First-principles data

LAK on r2SCAN geometries run on amorphous In-Ga-Zn oxide (In:Ga:Zn = 2:1:1), O atom (bonded to 3 In and 1 Zn; 3.94 Å from the defect) at interstitial H (charge +1; as a hydroxyl; nearest metals Zn at 2.5 Å, In at 2.6 Å, Zn at 2.7 Å, Ga at 2.9 Å and Zn at 2.9 Å) (remark: such values missed their lab check; a learned potential made the glass; includes a lasting rearrangement of the glass; the sign means little, as η is near 1) finished: C_Q(¹⁷O) = -1.18 MHz
transition-state theory on r2SCAN+rVV10 run on single Ag adatom at a triangular-microfacet step edge (B step) on the (0001) face of Re (remark: this method missed its lab check on barriers; only a scale, as the barrier is under 3 kT) finished: adatom jump rate per path on the terrace at 100 °C = 7.7e+10 s⁻¹, adatom jump rate per path on the terrace at 250 °C = 1.7e+11 s⁻¹, adatom jump rate per path on the terrace at 400 °C = 2.7e+11 s⁻¹
HISS run on near-interface interstitial H atom in the Si₃N₄-on-GaN(11̄00) stack, 2.2 Å into the GaN from interface 2, bonded to 1 N at charge +1, bonded to 3 Ga at charge -1 (remark: one site in one model; a metastable level in HSE06; its rebonding leaves an atom further out short of a bond; the defect moves or rebonds away from this site; the H stays a proton, with its electrons on the stack's own atoms; the same calculation in HSE06 missed its lab check) finished: Fermi level position above the GaN VBM where the stable charge state changes between +1 and 0 = 3.69 eV, Fermi level position above the GaN VBM where the stable charge state changes between 0 and -1 = 3.31 eV
r2SCAN run on amorphous multicomponent oxide with In, Ga and Zn cations in a mole ratio of 1:4:1, Ga atom (bonded to 4 O; 2.67 Å from the defect) at interstitial H (charge +1; as a hydroxyl; nearest metals Zn at 2.5 Å, Ga at 2.5 Å, Ga at 2.6 Å, Zn at 2.6 Å and Ga at 2.7 Å) (remark: such values missed their lab check; a learned potential made the glass) finished: nuclear quadrupole coupling constant C_Q of ⁷¹Ga = 7.2 MHz, electric field gradient asymmetry parameter = 0.61
optB88-vdW//rev-vdW-DF2 run on MoO₂Cl₂* → MoO₂Cl* + Cl* on the Si-terminated tetragonal MoSi₂(112) surface with 4.0 N(CH₃)₂/nm² preadsorbed, 1.24 nm² cell (remark: the same calculation in rev-vdW-DF2 missed its lab check on clean surfaces' barriers; the saddle has no imaginary mode on a rigid slab; the surface itself rearranges) finished: change in transition-state energy from the clean surface, with both energies relative to the gas = 0.14 eV
HSE06 run on ordered Hf₀.₅Zr₀.₅O₂ (space group Pc), substitutional Ag impurity at the Hf site (Ag_Hf), net spin 0 μB at charge -1 and 1 μB at charge -2 finished: (-/2-) level relative to the valence band maximum = 1.77 eV, (-/2-) level's depth below the conduction band minimum = 3.84 eV
LDA run on Sn-doped tetragonal HfO₂ (P42/nmc) with 6.25% of the cation sites substituted, clamped to the polar phase's (001) plane at 0% biaxial strain, in its own lowest orientation, one quasi-random Hf30Sn2O64 cell (remark: not checked against measurements; the tetragonal cell is distorted, and is tetragonal only on average) finished: short lattice constant of the pseudocubic cell = 4.977 Å, intermediate pseudocubic lattice constant = 5.035 Å, largest of the three pseudocubic cell lengths = 5.186 Å
r2SCAN run on amorphous GaZnO_x (Ga/Zn = 2/1), Ga atom (bonded to 4 O; 2.52 Å from the defect) at an O vacancy holding one H (charge +1; as H on metal; the missing O was bonded to 2 Ga and 1 Zn; nearest metals Ga at 1.9 Å, Zn at 2.0 Å, Ga at 2.5 Å, Ga at 2.5 Å and Zn at 3.5 Å) (remark: such values missed their lab check; a learned potential made the glass; includes a lasting rearrangement of the glass) finished: nuclear quadrupole coupling constant C_Q of ⁷¹Ga = 13.3 MHz, electric field gradient asymmetry parameter = 0.26
r2SCAN run on polar orthorhombic Hf₀.₅Zr₀.₅O₂ (space group Pca2_1) with 12.5% of the cations replaced by La and 6.25% by Mo, stress-free, one quasi-random Hf13Zr13La4Mo2O64 cell, single domain, axis 1 the long one and 3 along the polarization as counted from fluorite (remark: not checked against measurements) finished: elastic modulus C44 = 67 GPa, elastic modulus C55 = 44 GPa, elastic modulus C66 = 86 GPa
rev-vdW-DF2 run on reaction CH₃CH₂I* → CH₃CHI* + H* on Rh(111) precovered with 1.3 hfac per nm², 1.57 nm² cell, hfac: hexafluoroacetylacetonate (remark: not checked against measurements) finished: surface reaction energy ΔE, each adsorbate in its own cell = -0.06 eV
r2SCAN+rVV10 run on anion-doped polar o-HfO₂ with 3.12% of the anion sites occupied by N and 1.56% of the O sites vacant as charge compensation, (111) film at 0% biaxial strain, Hf32O61N2 cell, uniform polarization reversal with oxygen crossing the cation planes, through Pbcm (remark: this method missed its lab check; real films switch at far lower fields) finished: intrinsic Ec from the steepest slope of the path (forward) = 20.0 MV/cm, intrinsic switching field from the maximum slope of the energy path, backward = 19.0 MV/cm
r2SCAN+rVV10 run on EtSH adsorbed on hydroxylated tetragonal SrTiO3(001), SrO-ended, with 3.3 OH that bridge two Sr and 3.3 lattice OH per nm², coverage 0.83 per nm², reacted: split into C2H5S (on Sr) and H (on O), 1 S-H bond opened (remark: not checked against measurements; the real surface's reconstruction is left out; the surface is metastable, as it has a lower form; other products may be lower) finished: reactive adsorption energy E_ads vs. gas-phase adsorbate (more negative = stronger binding) = -1.28 eV
optB88-vdW//rev-vdW-DF2 run on the reaction ZrCl4(g) + 2 SiH4(g) → ZrSi2(s) + 2 H2(g) + 4 HCl(g) (remark: this method missed its lab check, putting depositions too far uphill) finished: reaction energy without zero-point or thermal corrections = 3.66 eV, free energy change of the reaction at 200 °C, 1 bar of each gas = 1.99 eV, free energy change of the reaction at 300 °C, 1 bar of each gas = 1.66 eV, free energy change of the reaction at 400 °C, 1 bar of each gas = 1.33 eV
r2SCAN+rVV10 run on bilayer of H-WSeTe (Te-W-Se from the bottom) on H-WSeTe (Se-W-Te from the bottom) midway between AbA BaB and AbA CbC stacking, sites lettered from the bottom, anions in capitals (remark: not checked against measurements) finished: stacking energy relative to AbA BaB = 35.47 meV per unit cell, vertical separation between the closest atomic planes of neighboring layers = 3.819 Å
HSE06 run on anatase titanium dioxide (space group I4₁/amd), defect pair of a substitutional N impurity at the O site and a substitutional N impurity at the O site (N_O–N_O), charge -1, spin 1/2, about C1 symmetry, nucleus: O with 3 Ti at 1.93 to 1.99 Å, 2.76 Å from the atom with the most spin (remark: this charge is never the stable one) finished: ¹⁷O A-tensor eigenvalue of smallest magnitude = -3.84 MHz, oxygen-17 hyperfine interaction tensor eigenvalue with the middle absolute value = -4.02 MHz, largest-magnitude principal value of the ¹⁷O hyperfine tensor = -19.3 MHz, core contribution to the ¹⁷O Fermi contact term = 4.21 MHz
LAK ΔSCF on r2SCAN geometries run on amorphous Ga-Zn oxide (Ga:Zn = 1:1), O atom (of a hydroxyl; neighbours Ga at 1.83 Å (which has 4 O), Zn at 1.95 Å (4 O); H at 0.996 Å; 1.0 Å from the defect) at interstitial H (charge -1; as a hydroxyl; nearest metals Ga at 2.4 Å, Zn at 2.5 Å, Zn at 2.5 Å, Ga at 2.8 Å and Ga at 3.0 Å) (remark: a learned potential made the glass; metals trap two of the electrons; without the cell's charged background, about 0.2 eV higher per unit of positive charge) finished: O 1s core-level shift (CLS) from the mean O binding energy in the pristine film = 1.07 eV
HSE06 on r2SCAN geometries run on amorphous InGaO_x (In/Ga = 1/5), O atom (bonded to 3 Ga; 2.68 Å from the defect) at an O vacancy holding one H (charge +1; as H on metal; the missing O was bonded to 1 In and 2 Ga; nearest metals Ga at 1.6 Å, In at 2.3 Å, Ga at 2.7 Å, Ga at 2.9 Å and Ga at 3.2 Å) (remark: such values missed their lab check; a learned potential made the glass; includes a lasting rearrangement of the glass) finished: C_Q(¹⁷O) = 4.21 MHz
optB88-vdW//rev-vdW-DF2 run on the reaction Ru(cod)(CO)3* → Ru(cyclo[CCH2CH2CHCHCH2CH2CH])(CO)3* + H* on Ru(0001) precovered with 10.1 H per nm², 1.59 nm² cell, cod: 1,5-cyclooctadiene (remark: the same calculation in rev-vdW-DF2 missed its lab check on clean surfaces' barriers; a bond is so stretched that an adsorbate may be little more than its pieces; a ligand is bound by another atom than usual; the barrier may be far too high, as the path may not begin at the reactant's lowest pose; the search may have missed a lower arrangement of the layer; only an estimate, as no saddle converged) finished: activation barrier relative to the adsorbed reactant = 0.55 eV
PBEsol on HSE06 geometries run on wurtzite aluminum nitride (space group P6₃mc), defect pair of a substitutional Ti impurity at the Al site and a substitutional S impurity at the N site (Ti_Al–S_N), charge +1, spin 1/2, about Cs symmetry, nucleus: Al with 3 N at 1.85 to 1.86 Å and 1 S at 2.21 Å, 3.79 Å from the atom with the most spin, mean of 2 alike (remark: the isotropic part lacks core polarization) finished: isotropic component of the aluminum-27 hyperfine interaction = 14.8 MHz, ²⁷Al dipolar hyperfine coupling b (A∥ = a_iso + 2b) = 1.63 MHz
PBEsol + harmonic transition-state theory on rescaled r2SCAN geometries and vibrations run on dinickel silicide (space group Pnma), interstitial Cl diffusion, in the fastest direction, along [010], under 1 bar of Cl2, as if the solution stayed dilute and no compound formed (remark: not checked against measurements; the small cell strains the interstitial, raising its energy; the small cell strains the saddle, raising its energy; an unconverged hop may be higher) finished: log₁₀ of the permeability Φ (atoms m⁻¹ s⁻¹) at 100 °C = -68.0, log₁₀ of the permeability Φ (atoms m⁻¹ s⁻¹) at 400 °C = -29.9, log₁₀ of the permeability Φ (atoms m⁻¹ s⁻¹) at 800 °C = -12.2
HSE06-D3(BJ)//r2SCAN+rVV10 run on clean CoO(100), reaction CoCl2* + pyridine(g) → CoCl2(py)* (py = pyridine) at a top Co atom (originally bonded to 5 O), 1.42 nm² cell (remark: not checked against measurements) finished: reaction energy of ligand uptake = -1.11 eV
ωB97M-V/C-PCM//B3LYP-D4 run on H₃PO₄-mediated hydrolytic scission of the Si–O bond in aqueous Si(OH)₃-OAl(OH)₂(H₂O) (a molecular model of aluminum silicate), 3 further explicit waters, etchant at 1 mol/L, an alternative to the lowest path found, associative path (remark: this method missed its lab check; the metal has fewer neighbors than in many solids, so may react far more easily than its film; the metal may hold too few waters; forms with a further bridge, which can be much lower, were left out) finished: Gibbs free energy barrier at 25 °C (largest rise from the reactants or any preceding minimum) = 79.5 kJ/mol
harmonic transition-state theory on r2SCAN+rVV10//rev-vdW-DF2 run on reaction SiHCl₃* → SiCl₃* + H* on Ru/Si-terminated CsCl-type RuSi(110) precovered with 14.4 Si per nm², 0.97 nm² cell (remark: the same calculation in rev-vdW-DF2 missed its lab check on clean surfaces' barriers) finished: log10(kf/s⁻¹) at 200 °C = 2.6, log10(kf/s⁻¹) at 300 °C = 4.2, log10(kf/s⁻¹) at 400 °C = 5.4, log₁₀ of the surface reaction probability per collision from the gas phase at 300 °C = -8.4
r2SCAN ΔSCF on HSE06 geometries run on SiO2 on the polar faces of 4H-SiC, Si atom (bonded to 3 C at 1.87 to 2.01 Å; 1.8 Å from the defect's centre; 3.5 Å into the 4H-SiC from the interface at the Si face (0001) of 4H-SiC) at a C vacancy (charge 0; 3.8 Å into the 4H-SiC from the interface at the Si face (0001) of 4H-SiC) in a stack (remark: atoms' shifts narrowly missed their lab check; one small model of the interface; the frozen core made Si's shifts 12% too large in test molecules) finished: ΔBE (Si 2p, same atom, with defect minus without) = -0.22 eV
HSE06 run on monoclinic ZrO2 (space group P21/c), Ce on Zr's site (remark: a further charge may be stable; not checked against measurements) finished: maximum stable charge state = 0.00 e
ωB97X-D3(BJ) run on gaseous Mn(CF3)(CO)5⁻, doublet, in loosely held pieces, anion of: pentacarbonyl(trifluoromethyl)manganese finished: d_min(Mn–C) = 1.800 Å
r2SCAN with HSE06 band edges run on ZrSiO4 (space group I41/amd), Re on Si's site (remark: a further charge may be stable) finished: maximum stable charge state = 3 e
TASK on r2SCAN geometries run on GaAs (F-43m) at a substitutional Zr doping level of 3.4×10²⁰ cm⁻³ (Ga-site dopant fraction x = 1.56%), periodic array of neutral dopants, at the undoped r2SCAN lattice, no spin-orbit coupling (remark: not checked against measurements) finished: calculated centroid of the majority-spin Zr d-derived in-gap level, measured from the valence band maximum = 1.37 eV, calculated bottom of the Zr d level in the majority-spin channel within the bandgap, relative to the valence band maximum = 1.27 eV, calculated E_top of the majority-spin Zr d gap level − E_VBM = 1.45 eV, occupation of the majority-spin Zr d level in the band gap = 50 %, zirconium share of the majority-spin Zr d band in the band gap = 70 %
transition-state theory on rev-vdW-DF2//r2SCAN+rVV10 run on clean GaN(101̄0), reaction NH3 → NH2* + H* (dissociative adsorption), 0.99 nm² cell (remark: r2SCAN+rVV10 missed its lab check on barriers) finished: log10 k (s⁻¹) for barrier crossing from the adsorbed state, 100 °C = 11.9, log10 k (s⁻¹) for barrier crossing from the adsorbed state, 200 °C = 12.1
r2SCAN run on rutile germanium dioxide, defect pair of a substitutional Sb impurity at the Ge site and a substitutional Ga impurity at the Ge site (Sb_Ge–Ga_Ge), charge 0, atom: Ga with 6 O at 1.90 to 1.97 Å, part of the defect finished: ground-state q_Bader(Ga) = 2.04 e
r2SCAN with HSE06 band edges run on YAG (YAG) (space group Ia3̄d), substitutional Pd impurity at the Al site (Pd_Al), on the 16a site with 6 O neighbours at a mean 1.92 Å (remark: such peaks were too low in GaN) finished: Eem (radiative e⁻ capture, initial charge +1) = 1.95 eV
optB88-vdW on rev-vdW-DF2 geometries run on bare CoSi2(111), ending in a Si-Co-Si trilayer, ordered monolayer of the thiol C18H38S (R-SH → RS* + ½ H2, R = octadecyl), 4.1 molecules per nm², 2 per cell (remark: not checked against measurements; noisy by about 0.05 eV) finished: substrate work function before coating = 5.32 eV